At the r2SCAN meta-GGA level, α-BaHfP$_{2}$O$_{8}$ (remark: without LO-TO splitting) shows a maximum zone-center phonon frequency (no LO-TO splitting) of 1197 1/cm.

At the PET-OMat-S (machine-learned potential) level, C1 Ge4 Si1 in P3m1 (at 4.5 GPa) (remark: without LO-TO splitting) shows a maximum zone-center phonon frequency (no LO-TO splitting) of 636 1/cm.

According to DFT (PBEsol), β-dialuminium titanium pentaoxide (+2% uniaxial strain along [001]) (remark: without LO-TO splitting) has a maximum zone-center phonon frequency (no LO-TO splitting) of 862 1/cm.

At the rVV10 level, Pt3TeS2Se3 in Cm (-3% uniaxial strain along [010], other dimensions held) (remark: without LO-TO splitting) shows a maximum zone-center phonon frequency (no LO-TO splitting) of 295 1/cm.

According to GFN1-xTB (tight binding), Al2 As3 Ga2 Sb1 in Cmm2 (remark: without LO-TO splitting) has a maximum zone-center phonon frequency (no LO-TO splitting) of 335 1/cm.

According to DFT (PBEsol), Ge3Se4O2 in P1 (+1.2% biaxial strain in the (010) plane) (remark: without LO-TO splitting) has a maximum zone-center phonon frequency (no LO-TO splitting) of 748 1/cm.

At the HSE06 hybrid DFT level, Pd2 Ta3 in I4/mmm (-1% biaxial strain in the (001) plane) (remark: without LO-TO splitting) shows a maximum zone-center phonon frequency (no LO-TO splitting) of 200 1/cm.

At the DFT (PBEsol) level, Ba3 Lu4 O9 in R3 (+1.2% biaxial strain in the (10-10) plane) (remark: without LO-TO splitting) shows a maximum zone-center phonon frequency (no LO-TO splitting) of 656 1/cm.